Simulation summary

Ti2W2C3 in No. 160, neutral V_C center (next to 6 W), periodic cell with 28 atoms
functional: r2SCAN+D3(BJ)-ATM+SOC
remark: doubtful: the average over energy may be far from the value at the Fermi level itself, and can even change the other way
D(E) averaged from about 0.4 eV below to about 0.4 eV above E_F: 0.368 states/eV per atom

(110)-oriented Ca2YAg surface in No. 99, 7.7 Å thick film
functional: MACE-MPA-0 (machine-learned potential)
surface energy per unit area: 0.54 J m-2

Mg4Y5Zn in No. 123
functional: SevenNet-0 (machine-learned potential)
average volume per atom: 26.5 Å³ per atom

Mn2TiCrTe6 in No. 146, neutral V_Te center (site 2 of 2), periodic cell with 30 atoms
functional: SCAN+rVV10
D(E) averaged from about 0.4 eV below to about 0.4 eV above E_F: 0.456 states/eV per atom
spin polarization near the Fermi level: 27.15 %
net spin magnetisation per cell: 8.881 μB
largest atomic spin magnetic moment: 4.215 μB